First-principles data

- HfZrO4 (Pc), Ag_Hf center, polar orthorhombic phase, Hf and Zr in alternate (001) planes, charge +1, spin 1, about C1 symmetry, nucleus: Hf with 7 O at 2.03 to 2.24 Å, 2.24 Å from the atom with the most spin: r²SCAN on HSE06 geometries (remark: a lower, rearranged state exists) net spin on the atom (in its Voronoi cell) -0.007 electrons
- orthorhombic HfO2 (Pca21), (N_O + Sc_Hf) complex, charge +1, spin 1/2, on the O site with 3 Hf at a mean 2.10 Å, about C1 symmetry, nucleus: Hf with 6 O at 2.04 to 2.21 Å and 1 N at 2.19 Å, 2.19 Å from the atom with the most spin: DD-PBE0 on HSE06 geometries (remark: the electron may be partly the host's own) net spin on the atom (in its Voronoi cell) -0.008 electrons
- 4H-SiC (P63mc), (Al_Si + F_C) complex, 4H polytype, charge +1, spin 1/2, on the hexagonal site of Si and the quasi-cubic site of C, about Cs symmetry, nucleus: Si with 3 C at 1.83 to 1.85 Å, with the most spin, mean of 2 alike: PBEsol on HSE06 geometries (remark: this charge is never the stable one) net spin on the atom (in its Voronoi cell) 0.212 electrons
- zircon-type HfSiO4, (La_Hf + La_Hf) complex, charge -1, spin 1/2, about C2h symmetry, nucleus: O with 1 Si at 1.61 Å and 2 La at 2.33 to 2.38 Å, with the most spin, mean of 2 alike: r²SCAN on HSE06 geometries net spin on the atom (in its Voronoi cell) 0.210 electrons
- Si, (Au_Si + Ga_Si) complex, charge 0, spin 1, about C3v symmetry, nucleus: Si with 4 Si at 2.36 to 2.37 Å, 5.82 Å from the atom with the most spin, mean of 3 alike: PBEsol on HSE06 geometries (remark: the ground state is unsure) net spin on the atom (in its Voronoi cell) 0.019 electrons
- GaAs, (S_As + V_Ga) complex, charge -1, spin 1/2, about Cs symmetry, nucleus: As with 4 Ga at 2.45 to 2.47 Å, 4.16 Å from the atom with the most spin, mean of 2 alike: DD-PBE0 on HSE06 geometries net spin on the atom (in its Voronoi cell) 0.026 electrons
- zinc-blende GaP (F-43m), Si on Ga's site next to a vacancy of P, charge +1, spin 1/2, about Cs symmetry, nucleus: P with 4 Ga at 2.35 to 2.38 Å, 5.89 Å from the atom with the most spin, mean of 2 alike: HSE (remark: this charge is never the stable one) net spin on the atom (in its Voronoi cell) 0.042 electrons, net s spin on the atom (in its PAW sphere) 0.004 electrons, net p spin on the atom (in its PAW sphere) 0.022 electrons, net d spin on the atom (in its PAW sphere) 0.001 electrons
- A-La2O3, (Ge_La + Si_La) complex, charge -1, spin 1/2, about C1 symmetry, nucleus: La with 7 O at 2.32 to 2.75 Å, 3.86 Å from the atom with the most spin: DD-PBE0 on HSE06 geometries (remark: this charge is never the stable one) net spin on the atom (in its Voronoi cell) 0.004 electrons
- Ge, vanadium at an interstitial site, at the measured lattice, charge +1, spin 2, about Td symmetry, nucleus: V with 10 Ge at 2.57 to 2.87 Å, part of the defect and with the most spin: DD-PBE0 on HSE06 geometries (remark: a mean over unlike nuclei or directions) net spin on the atom (in its Voronoi cell) 2.856 electrons
- beta-Si3N4 (P63/m), Os_Si center, charge +1, spin 1/2, about Cs symmetry, nucleus: Si with 4 N at 1.73 Å, 5.36 Å from the atom with the most spin, mean of 2 alike: DD-PBE0 on HSE06 geometries net spin on the atom (in its Voronoi cell) 0.001 electrons
- α-quartz SiO2 (P3221), (Al_Si + Hf_Si) complex, charge 0, spin 1/2, about C1 symmetry, nucleus: Hf with 4 O at 1.90 to 2.01 Å, part of the defect, 2.01 Å from the atom with the most spin: r²SCAN on HSE06 geometries (remark: HSE06, which gave the structure, may spread the hole too far) net spin on the atom (in its Voronoi cell) -0.005 electrons
- monoclinic ZrO2 (P21/c), Ga on Zr's site, charge +1, spin 1, about C1 symmetry, nucleus: Zr with 7 O at 2.06 to 2.27 Å, 3.72 Å from the atom with the most spin: DD-PBE0 on HSE06 geometries (remark: a lower, rearranged state exists) net spin on the atom (in its Voronoi cell) -0.020 electrons